Computed values

With PBEsol, we obtain for Ba2CaAl2P4 (space group C2/m, monoclinic) a B0 of 51 GPa.
Calculations on Mg_{Zn} in LaZnC (space group C2/m, monoclinic) (1-in-8 replacement) with r2SCAN+SOC (remark: doubtful: it includes the strain energy of another functional's geometry) yield a substitution energy of 0.7 eV.
Calculations on CrMo3C2 (space group Fmm2) with SevenNet-l3i5 (machine-learned potential) yield a frequency of the highest optical mode at Γ in the computed cell of 514.6 1/cm and a Cr2C–Mo2C mixing energy (I4/mcm endmembers as reference) of 76.17 meV atom⁻¹.
With HISS+SOC, we obtain for the (010) surface of AgCdGaTe3 (space group Cm) (6.7 Å film) (remark: doubtful: it includes the strain energy of another functional's geometry) a surface energy of 0.3 J/m2.
With r2SCAN, we obtain for CaMgFe6O10 (space group Amm2) (remark: doubtful: the cell and its end members may not have kept one structure) a CaFe3O5–MgFe3O5 mixing energy (Cmcm endmembers as reference) of 7.346 meV atom⁻¹.
With HSE06, we obtain for the (010) surface plane of Ca2ScBiO6 (space group P2_1/c, monoclinic) (d_slab = 5.8 Å) a calculated Eg^dir of 3.082 eV.
Calculations on Ga_{N}^{0} in Ti4CuGaN2 (space group P-6m2, hexagonal) (32-atom supercell) with r2SCAN yield an average DOS within approximately ±0.4 eV of the Fermi level of 0.555 states/eV per atom.
With r2SCAN+rVV10, we obtain for S_{N} (site 7 of 7) in Zr4V3N7 (space group R3m, rhombohedral) (with 4.76% sulfur) (remark: doubtful: the run may have ended in a false, metastable or unconverged electronic or spin state) a spin polarization ratio near the Fermi energy of 41.02 %.
Calculations on Ru_{Hf}^{0} in Sc2HfRu3 (space group P-3m1, trigonal) (36-site supercell, all Δμ = 0 relative to the elemental phases) with TM (remark: doubtful: it includes the strain energy of another functional's geometry) yield an energy of formation of 2.4 eV.
Calculations on the (10-10) surface plane of Ti2TaCu6 (space group P6/mmm, hexagonal) (d_slab = 12.6 Å) with PBEsol yield an average DOS within approximately ±0.2 eV of the Fermi level of 0.923 states/eV per atom.
With PBEsol, we obtain for V_{O}^{0} in Ba4Bi2O (space group P2_1/m, monoclinic) (28-site supercell, all Δμ = 0 relative to the elemental phases) an energy of formation of 5.7 eV.
Calculations on Se_{Cl} (site 1 of 2) in Rb2ReFCl5 (space group I4mm, tetragonal) (1-in-20 replacement) with r2SCAN+D3(BJ) yield a total spin magnetic moment of the cell of 9 μB and a largest local magnetic moment (spin contribution) of 1.599 μB.
With PET-OMat-S+D3(BJ) (machine-learned potential), we obtain for a 2D sheet of β-CuI (space group P-3m1, trigonal) (2-layer) an energy of cleavage of 0.4 J/m2.
Calculations on the (001) surface plane of Ba3Pd4Zn4 (space group I-43m, cubic) (d_slab = 7.9 Å) with PBEsol yield an average DOS within approximately ±0.2 eV of the Fermi level of 0.488 states/eV per atom.
With r2SCAN, we obtain for Sc4AgZn5 (space group P4/mmm) a cell length a of 3.304 Å and a unit-cell parameter c of 16.33 Å.
Calculations on Cs_{K} in K4AuCuAs2 (space group C2/m, monoclinic) (1-in-16 replacement) with r2SCAN yield a cell length a of 7.671 Å, a b lattice parameter of 10.06 Å, a unit-cell parameter c of 6.002 Å, an average bond length at the dopant site (15 nearest neighbors) of 3.737 Å and a ΔV_atom/V_atom of 1.843 %.
With OFR2, we obtain for NbMoWPt2Si6 (space group Cm) (remark: doubtful: it includes the strain energy of another functional's geometry) an enthalpy of formation of -0.3 eV per atom.
Calculations on the (101) surface plane of Ir8Pt (space group I4/mmm, tetragonal) (d_slab = 6.9 Å) with r2SCAN yield an E_vac − EF of 5.2 eV.
Calculations on Pd_{Ge}^{0} in SrPdMnGe2 (space group I-4m2, tetragonal) (25-site supercell, all Δμ = 0 relative to the elemental phases) with r2SCAN yield an energy of formation of 0.6 eV.
Calculations on Hf_{Al}^{0} (site 2 of 2) in Hf2ZrRhAu2Al3 (space group Amm2, orthorhombic) (36-atom supercell) with rev-vdW-DF2 yield an average DOS within approximately ±0.4 eV of the Fermi level of 0.507 states/eV per atom.
With HSE06, we obtain for Ta5W4Cu (space group P4/mmm, tetragonal) (remark: doubtful: it includes the strain energy of another functional's geometry) an enthalpy of formation of 0.0 eV per atom.
With vdW-DF3-opt1, we obtain for the (100) surface of MgHfBi (space group P4/nmm) (6.5 Å film) an average DOS within approximately ±0.2 eV of the Fermi level of 0.717 states/eV per atom.
With HISS, we obtain for Cd_{Cu} (next to 8 In and 2 Ni) in NiAgCu2In8 (space group C222, orthorhombic) (1-in-6 replacement) an average DOS within approximately ±0.4 eV of the Fermi level of 0.307 states/eV per atom.
Calculations on Sn_{Ge} in NaGeSbO5 (space group C2/c, monoclinic) (1-in-6 replacement) with PBEsol yield a substitution energy of 1.2 eV.